Calculated properties

A C atom (bonded to 3 H and Si; one of 5 alike) of intact adsorbed SiMe3(NHSiMe3) on monoclinic HfO2 with a fluorinated (001) face carrying bridging fluorine at an areal density of 7.6 nm⁻² (coverage 0.95 per nm²) was studied in PBEsol ΔSCF on r2SCAN+rVV10 geometries (remark: not checked against measurements; one of several forms of this termination; the surface is metastable, as it has a lower form), where its core-level C 1s binding-energy shift (relative to C bonded to 3 H and Si in gaseous SiMe3(NHSiMe3)) equals 0.08 eV. Within rev-vdW-DF2, a bilayer of GaSe-type GaInSe2 (Se-Ga-In-Se from the bottom) sliding from AbbA BaaB to AbbA CbbC stacking (sites lettered from the bottom, anions in capitals) (remark: not checked against measurements) is found to have a cell parameter a (kept at the isolated-layer value) of 3.904 Å, an electrostatic potential step change (top − bottom, in vacuum) of -10.1 mV and an out-of-plane 2D switchable polarisation (magnitude of ΔP_z/2) of 0.045 pC/m. The band of the bend of OH bonded to Si (mixed with the bend of OH bonded to Ge; the highest in wavenumber of 3 such; one mode per cell) at the reacting site before the step Ge-O-H* + Hf(NMe2)4 → Ge-O-Hf(NMe2)3* + HNMe2 (earlier: GeCl4 binds at O-H and loses Cl as HCl, then H2O replaces the grafted group's Cl with OH, releasing HCl (three times)) on hydroxylated (101) face of α-cristobalite SiO2 with 4.9 OH nm⁻² present as single silanols (1.6 nm² cell) was studied in rev-vdW-DF2 (remark: not checked against measurements), where its IR intensity per cell from the dynamic dipole normal to the surface equals 14 km/mol. the elementary step CH3C(O)2CHC(CH3)O* + O* → CH3C(O)2CHC(CH2)O* + OH* on Ir(100) was studied in harmonic transition-state theory on r2SCAN+rVV10//rev-vdW-DF2 (remark: the same calculation in rev-vdW-DF2 missed its lab check on barriers), where its log10(k_f/s⁻¹) at 200 °C, per site at unit coverages equals 4.0, its log10(k_f/s⁻¹) at 300 °C, per site at unit coverages equals 5.6, its log10(k_f/s⁻¹) at 400 °C, per site at unit coverages equals 6.7 and its lg(k_rev/s⁻¹) at 300 °C, site-normalised, unit coverages equals -1.7. A C atom (bonded to 2 H, N and C; one of 3 alike) of intact adsorbed NEt3 on hydroxylated anatase TiO2(001) at a terminal OH coverage of 4.7 nm⁻² (coverage 0.78 per nm²) was studied in r2SCAN ΔSCF on r2SCAN+rVV10 geometries (remark: not checked against measurements; the real surface's full reconstruction is left out; at best metastable, as a reacted form is lower), where its core-level C 1s binding-energy shift (relative to C bonded to 2 H, N and C in gaseous NEt3) equals -0.25 eV, its initial-state part of the C 1s shift (relative to C bonded to 2 H, N and C in gaseous NEt3) equals 0.96 eV and its final-state (screening) part of the C 1s shift (relative to C bonded to 2 H, N and C in gaseous NEt3) equals -1.21 eV. Within HSE, substitutional Ca on the Al site complexed with substitutional Ge on the Al site in alpha-aluminium oxide (charge +1, spin 1/2, about C1 symmetry, nucleus: Al with 6 O at 1.80 to 2.01 Å, 1.99 Å from the atom with the most spin) (remark: the isotropic part lacks core polarization) is found to have an a_iso(²⁷Al) of -15.3 MHz and a ²⁷Al dipolar hyperfine coupling b (A_∥ = a_iso + 2b) of 0.57 MHz. Substitutional Fe on the Ga site complexed with a vacancy on the Ga sublattice in wurtzite gallium(III) nitride (P6_3mc) (net spin 2 μB at charge 0 and 3 μB at charge -1) was studied in HISS (remark: the spin is unsure; may be a broken-symmetry spin state; such values missed their lab check), where its vertical emission energy for radiative electron capture at charge state 0 equals 1.49 eV, its optical ionization energy (vertical) for electron detrapping from charge -1 equals 2.89 eV, its vertical optical emission energy, defect to valence band, charge -1 before capture equals 1.17 eV and its vertical photoionisation energy for hole release from charge state 0 equals 2.57 eV. Within PBEsol ΔSCF on r2SCAN+rVV10 geometries, an F atom (in HF, which has no bond to the surface; bonded to H; donating an H bond to F) of reacted F2 (split into F (on Si) and HF (with H from the slab, with no bond to the surface)) on H-terminated 4H-SiC(0001) (one H per surface Si) (coverage 1.02 per nm²) (remark: not checked against measurements; other products may be lower) is found to have a F 1s BE shift (reference: F attached to F in F2 vapor) of -5.40 eV. A metal with a share of the trapped electrons at an O vacancy holding one H (charge -1; with two electrons trapped on metals) in amorphous In-Ga oxide (In:Ga = 3:1) was studied in LAK on r2SCAN geometries (remark: such values missed their lab check, which had only other elements; a learned potential made the glass; most sites may ionize in a larger cell; some sites aren't minima in HSE06; some sites include a lasting rearrangement of the glass; most sites are probably less stable than at charge +1), where its absolute value of C_Q(¹¹⁵In), averaged over 25 In-occupied sites equals 258 MHz, its minimum magnitude of the ¹¹⁵In quadrupolar coupling constant C_Q over 25 In sites equals 77 MHz, its largest absolute ¹¹⁵In quadrupole coupling constant C_Q among 25 sites where the atom is In equals 495 MHz, its SD (1σ) of abs(C_Q) for ¹¹⁵In over 25 In sites equals 102 MHz, its mean absolute nuclear quadrupole coupling constant C_Q of indium-115 across the 3 sites with 3 bonded oxygen neighbours equals 345 MHz and its mean absolute nuclear quadrupole coupling constant C_Q of indium-115 across the 14 sites with 4 bonded oxygen neighbours equals 263 MHz. Within r2SCAN+rVV10, rock salt-type Al0.67Sc0.33N:Mg,Si (8.33% Mg, 8.33% Si, relative to all cations) (stress-free, one quasi-random Al24Sc16Si4Mg4N48 cell) is found to have a volume per cation site of 18.81 Å3. Within DD-PBE0 on HSE06 geometries, substitutional Ge on the La site complexed with a vacancy on the La sublattice in hexagonal lanthanum(III) oxide (charge -1, spin 1/2, about C1 symmetry, nucleus: La with 7 O at 2.35 to 2.69 Å, 2.69 Å from the atom with the most spin) (remark: this charge is never the stable one; the isotropic part lacks core polarization) is found to have an A_iso(¹³⁹La) of -12.4 MHz and an anisotropic ¹³⁹La hyperfine coupling constant b (A∥ = a + 2b) of -1.40 MHz. Within HSE, nitrogen on the oxygen site near the interface of a-HfO2 on a-SiO2 (1.3 Å into the amorphous HfO2 from interface 1, at a site bonded to 3 Hf) (remark: one site in one model; includes a wider rearrangement of the stack; this method missed its lab check) is found to have a defect level (+2/-1) above E_V of a-HfO2 of 2.18 eV, an E_c − E(+2/-1), amorphous HfO2 of 3.38 eV, a defect level (+2/-1) above E_V of a-SiO2 of 2.99 eV and an E_c − E(+2/-1), amorphous SiO2 of 4.48 eV. Within binary-encounter-Bethe (BEB) theory on G0W0 levels//ωB97X-D3(BJ), gaseous B(NCO)3 (name: tris(isocyanato)borane) (remark: not checked against measurements) is found to have a σ_ion (total, electron impact, 100 eV) of 14.7 Å², a σ_ion (total, electron impact, 200 eV) of 12.6 Å², a σ_ion (total, electron impact, 500 eV) of 7.83 Å² and a σ_ion (total, electron impact, 1000 eV) of 4.86 Å². Within r²SCAN, an O atom (bonded to 1 In and 3 Zn; 3.60 Å from the defect) at an O vacancy (charge 0; the missing O was bonded to 2 In and 1 Zn; nearest metals Zn at 1.6 Å, In at 1.7 Å, In at 1.8 Å, In at 3.3 Å and Zn at 3.6 Å) in amorphous In-Zn mixed oxide with a molar In-to-Zn ratio of 1:2 (remark: such values missed their lab check; a learned potential made the glass) is found to have an electric quadrupole coupling constant C_Q of the O-17 nucleus of 2.25 MHz and an EFG tensor asymmetry of 0.55. a Si vacancy with added 3 H near the interface of nitrided SiO2 on 4H-SiC(11-20) (2.2 Å into the 4H-SiC from interface 1) was studied in TASK (remark: one site in one model; the same calculation in HSE06 missed its lab check), where its Fermi level above the 4H-SiC VBM at which charge states 0 and -1 have equal formation energy equals 1.24 eV. Within r²SCAN, substitutional Re on the Si site at the 90° Shockley partial dislocation in Si (elemental silicon) (Fd-3m) (Burgers vector 1/6⟨112⟩, line along ⟨110⟩, glide plane (111), core structure: glide set, with the single-period reconstruction, one defect per 15.4 Å of line) (remark: this method missed its lab check) is found to have a binding energy to the dislocation (positive = attractive) at a Fermi level 0.08 eV above the VBM of 1.24 eV and a binding energy to the dislocation (positive = attractive) at a Fermi level 0.59 eV above the VBM of 1.09 eV. Within r2SCAN+rVV10//rev-vdW-DF2, SiH3_ad on the Si termination of tetragonal MoSi2(112) already bearing I adatoms at an areal density of 6.5 nm⁻² (1.24 nm² cell) (remark: the same calculation in rev-vdW-DF2 missed its lab check on clean surfaces; the surface itself rearranges; the layer has a lower arrangement that the search missed) is found to have a ΔE_f [SiH4(g)/H2(g) reference] of -0.01 eV and a change in adsorption energy relative to the clean surface (positive = weaker binding) of 0.85 eV. Within PBEsol on HSE06 geometries, substitutional Mg on the B site complexed with substitutional O on the N site in hexagonal boron nitride (at the measured lattice, charge -1, spin 1/2, about Cs symmetry, nucleus: Mg with 3 N at 1.92 to 2.29 Å and 1 O at 2.01 Å, part of the defect, 2.39 Å from the atom with the most spin) (remark: the isotropic part lacks core polarization) is found to have an isotropic part of the ²⁵Mg hyperfine tensor of -47.4 MHz and an anisotropic ²⁵Mg hyperfine coupling constant b (A∥ = a + 2b) of -3.57 MHz. Within PBEsol + Kubo-Greenwood, amorphous Ru36W24N40 (melt-quenched, atoms at rest) (remark: the same calculation in r2SCAN missed its lab check on glasses; a learned potential made the glass) is found to have a residual dc resistivity of 216 uOhm cm. Substitutional Au on the Al site in PtAl2 (platinum dialuminide) (Fm-3m) was studied in PBEsol on r2SCAN geometries (remark: not checked against measurements), where its defect formation energy of dissolved Au, chemical potentials fixed by bulk Au and bulk Al equals 1.30 eV. Within HSE, substitutional C on the O site complexed with substitutional Y on the Hf site in ordered Hf0.5Zr0.5O2 (Pc) (an ordered alloy, in its lowest form at each charge) (remark: the pair may not be bound; the supercell may bias an open shell's anisotropy; its two charges lie on unlike sites or axes; a charge isn't stable at this strain; not checked against measurements) is found to have a Fermi level above E_V at which the stable charge state changes between -1 and -2, with +2% biaxial strain in the (001) plane of 3.151 eV. Within B2GP-PLYP-D3(BJ)//ωB97X-D3(BJ), the gas-phase dissociative electron attachment e⁻ + GaMe3(thf) → GaMe3⁻ + THF (thf: tetrahydrofuran) (remark: not checked against measurements) is found to have a thermochemical threshold E_th(0 K) of 0.86 eV. Within HSE06+D3(BJ), Mo on Al's site near the interface of amorphous Al2O3 on monolayer MoS2 (5.0 Å into the amorphous Al2O3 from interface 1, at a site bonded to 4 O, Fermi level at the VBM of monolayer MoS2, against bcc Mo and fcc Al) (remark: one site in one model; includes a wider rearrangement of the stack; a hybrid's energy for a metal is a doubtful reference; not checked against measurements) is found to have a defect formation energy E_f for q = +2 of 1.39 eV. Ga at the Σ3 (111)[1-10] symmetric tilt grain boundary of bcc Mo (one solute atom per 0.69 nm²) was studied in r²SCAN (remark: only its sign was checked against measurements), where its Rice-Wang change in work of separation per solute atom, solute at its most stable site on either fracture surface (negative if embrittling) equals -0.78 eV and its W_sep(segregated) − W_sep(clean), solute at the lowest-energy site on either fracture surface equals -0.18 J/m².